transition-state theory on r²SCAN+rVV10 (no better than guessing on published processes) run on clean Ru(0001) vs. amorphous TiO2 with 4.1 OH/nm², initial uptake of tricarbonyl(trimethylenemethane)ruthenium after the inhibitor butanal (100 Pa; a layer with a one-molecule gap in each cell wherever it stays), gas-phase precursor at a pressure of 10 Pa (remark: this method missed its lab check on sticking probabilities; first steps on ideal surfaces, not a film's selectivity; one patch of a glass that a learned potential made; this approach missed its lab check on selectivity; uptake on Ru(0001) is rough; uptake on TiO2 is rough) finished: log10[uptake rate on Ru(0001) / uptake rate on TiO2] at 150 °C = 8.8, log10[uptake rate on Ru(0001) / uptake rate on TiO2] at 250 °C = 7.7